DFT results

## trigonal Al₆NP₅ (space group P3m1)
PBEsol results
directional harmonic mean hole mass ⟨1/mh*⟩⁻¹: 0.382 mₑ
G_Hill: 40.93 GPa
Hill-averaged Young's modulus: 107.2 GPa
C11: 144.5 GPa
C12: 72.42 GPa

## Sr4AsBiO (space group I4mm), on the lattice of Sr4SbBiO
LDA results
theoretical bandgap energy: 0.83 eV

## TaPd (space group P4/mmm)
r²SCAN results
ρ0λ within the basal plane: 7.159 10⁻¹⁶ Ω m²
out-of-plane (c-axis) ρλ product: 7.518 10⁻¹⁶ Ω m²

## tetragonal LaMo₂NSi₂ (space group I4/mmm)
r²SCAN results
E_form: -0.67 eV/atom

## tetragonal Cu₂Nb (space group I4/mmm)
BEEF-vdW results
lowest zone-center optical phonon frequency (negative if imaginary): 147.0 cm-1

## Si2TeS3 (space group C2)
PBEsol results
theoretical bandgap energy: 2.01 eV

## rhombohedral MgO₂Zn (space group R3m), at a pressure of 2 GPa
HSE06+BSE results
refractive index n at 589 nm with electron-hole interaction: 2.022

## trigonal CdCl₆KSb (space group P312), biaxially strained by -1% in the (0001) plane
HISS+SOC results
cell volume per atom: 31.2 Å³/atom

## ScCo2BSi (space group I4mm)
PBEsol results
remark: without LO-TO splitting
highest optical phonon frequency at Γ: 557 cm-1

## trigonal AgCo₂Ru (space group P3m1)
r²SCAN results
magnetic moment per atom: 0.85 μ_B/atom

## orthorhombic Ca₂Ge₃Mn₄Pb (space group Amm2)
PET-OMat-S (machine-learned potential) results
lowest zone-center optical phonon frequency (negative if imaginary): 63.60 cm-1

## tetragonal CoSi₂ (space group P4/mmm)
OFR2 results
theoretical bandgap energy: 0.00 eV

## monoclinic Ge₂Lu₂O₇ (space group C2/m)
PBEsol results
lowest zone-center optical phonon frequency (negative if imaginary): 28.48 cm-1
mean electronic dielectric constant ε∞: 3.588
long-wavelength index of refraction (isotropic average): 1.894

## monoclinic NaRbS₂Zn (space group C2/c)
r²SCAN results
theoretical density: 3.112 g/cc
average distance from each atom to its closest neighbor: 2.626 Å
lattice constant a: 8.076 Å
cell length b: 11.72 Å
unit-cell edge length c: 6.422 Å
conventional unit cell angle β: 123.4 deg

## monoclinic AuC₄CsN₄Rb₂ (space group Cc)
HISS+SOC results
remark: doubtful: the cell isn't fully relaxed
cell volume per atom: 23.7 Å³/atom

## tetragonal BaFScSi (space group P4/nmm), under biaxial strain of +1.5% in the (100) plane, other dimensions fixed
PBEsol results
lowest zone-center optical phonon frequency (negative if imaginary): 56.80 cm-1